Simulation summary

Calculations on GeTa3S6 (P63/mcm) with r2SCAN yield a formation energy per atom of -1.08 eV per atom.

With r2SCAN, we obtain for Na₂MgS₂ (sodium magnesium sulfide) (Ibam) a formation energy per atom of -1.42 eV per atom.

Calculations on Rb₂PtF₈ (rubidium platinum fluoride) (C2/m) with r2SCAN yield a formation energy per atom of -1.93 eV per atom.

With r2SCAN, we obtain for MgIr2In2 (Immm) a formation energy per atom of -0.32 eV per atom.

With r2SCAN+rVV10, we obtain for Sr2SnGeSe5 (Cmc21) a formation energy per atom of -1.26 eV per atom.

With r2SCAN, we obtain for Pd₁₂Au₆In intermetallic (R-3) a formation energy per atom of -0.18 eV per atom.

With r2SCAN, we obtain for Ti2WAl (Fm-3m) a formation energy per atom of -0.27 eV per atom.

With r2SCAN, we obtain for BaPtCuZn (R3m) a formation energy per atom of -0.52 eV per atom.

Calculations on InSn₂Sb (indium tin antimonide) (I-42d) with r2SCAN+rVV10 yield a formation energy per atom of 0.01 eV per atom.

Calculations on YPt3Zn2 (P63/mmc) with r2SCAN yield a formation energy per atom of -0.90 eV per atom.

With r2SCAN, we obtain for ruthenium monosilicide (P2₁/c) a formation energy per atom of -0.58 eV per atom. Measurements on RuSi (phase not stated) find a formation enthalpy of -84.5 kJ/mol (298 K).

Calculations on Cu3WSe4 (P-43m) with r2SCAN yield a formation energy per atom of -0.28 eV per atom.